First-principles data

## rhombohedral magnesium cadmium sulfide MgCdS₂ [R-3m, No. 166]
PBEsol results
mass density: 3.491 g/cm3
average nearest-neighbour interatomic distance: 2.381 angstrom
cell length a: 3.931 angstrom

## cubic IrRhZnGa intermetallic [F-43m, No. 216], -3% (110) biaxial strain
r2SCAN results
mass density: 13.74 g/cm3
average nearest-neighbour interatomic distance: 2.516 angstrom
shortest Ga–neighbor distance in the first coordination shell: 2.513 angstrom
longest center-to-vertex distance in the Ga coordination polyhedron: 2.620 angstrom
strain along the (110) plane normal: 2.486 %

## trigonal In₃GaB₂P₆ [P3m1, No. 156]
r2SCAN results
mass density: 4.309 g/cm3
average nearest-neighbour interatomic distance: 2.252 angstrom
cell length a: 3.806 angstrom
lattice constant c: 19.09 angstrom
mean first-shell distance at the P site: 2.374 angstrom

## orthorhombic hafnium vanadium carbide HfVC [Fmmm, No. 69]
PBEsol results
mass density: 11.18 g/cm3
average nearest-neighbour interatomic distance: 2.351 angstrom
cell length a: 4.847 angstrom
b: 7.624 angstrom
lattice constant c: 7.761 angstrom
mean distance between the vanadium site and the 4 closest atoms: 2.345 angstrom

## trigonal strontium silver oxide SrAg₂O₂ [P-3m1, No. 164]
r2SCAN results
mass density: 7.030 g/cm3
average nearest-neighbour interatomic distance: 2.419 angstrom
cell length a: 3.648 angstrom
lattice constant c: 6.873 angstrom
mean distance between the oxygen site and the 7 closest atoms: 2.530 angstrom

## rock salt indium(III) nitride [Fm-3m, No. 225], uniaxially strained by -1.5% along [110]
HSE06 results
mass density: 8.639 g/cm3
average nearest-neighbour interatomic distance: 2.303 angstrom
shortest In–neighbor distance in the first coordination shell: 2.303 angstrom
longest center-to-vertex distance in the In coordination polyhedron: 2.334 angstrom
mean transverse strain ε_trans: 0.376 %
experiment: unstrained InN (P63mc): density 6.88 g/cm³

## tetragonal TiPt₄Al₃ intermetallic [I4/mmm, No. 139]
r2SCAN results
mass density: 12.75 g/cm3
average nearest-neighbour interatomic distance: 2.687 angstrom
cell length a: 4.584 angstrom
lattice constant c: 11.27 angstrom
mean distance between the platinum site and the 14 closest atoms: 2.866 angstrom

## cubic magnesium aluminum niobium oxide Mg₂AlNbO₆ [Fm-3m, No. 225]
HSE06 results
mass density: 4.094 g/cm3
average nearest-neighbour interatomic distance: 2.013 angstrom
cell length a: 7.542 angstrom
mean distance between the magnesium site and the 12 closest atoms: 2.667 angstrom

## GaSiP [R3m]
r2SCAN results
mass density: 3.533 g/cm3
average nearest-neighbour interatomic distance: 2.325 angstrom
cell length a: 3.839 angstrom
lattice constant c: 28.45 angstrom
mean distance between the gallium site and the 4 closest atoms: 2.372 angstrom

## Ti3Cu [P4/mmm]
r2SCAN results
mass density: 5.465 g/cm3
average nearest-neighbour interatomic distance: 2.737 angstrom
cell length a: 2.891 angstrom
lattice constant c: 7.530 angstrom
mean distance between the titanium site and the 12 closest atoms: 2.837 angstrom
experiment: a = 4.127, c = 3.588 Å (tetragonal)

## hexagonal rubidium barium phosphide RbBaP [P6₃/mmc, No. 194]
HSE06 results
mass density: 4.284 g/cm3
average nearest-neighbour interatomic distance: 3.361 angstrom
cell length a: 5.648 angstrom
lattice constant c: 7.120 angstrom
mean distance between the phosphorus site and the 11 closest atoms: 3.563 angstrom

## KBiSTe [R3m]
PBEsol results
mass density: 5.461 g/cm3
average nearest-neighbour interatomic distance: 3.001 angstrom
cell length a: 4.288 angstrom
lattice constant c: 23.36 angstrom
mean distance between the potassium site and the 6 closest atoms: 3.340 angstrom